According to r2SCAN+rVV10, the (10-10) face of CoPd [R-3m] (5.4 Å film) has a work function of 4.63 eV.

According to PET-OMat-S (machine-learned potential), a neutral Al vacancy defect (next to 1 N) in In<sub>2</sub>AlN<sub>2</sub>P [Cm] (36-atom cell, from the pure elements) has a formation energy of 5.22 eV.